Calculated properties

1. MgGeFe4O8 (F-43m), no spin: DFT (PBEsol) (remark: doubtful) ΔE relative to the FM-initialized calculation 231.4 meV per Fe atom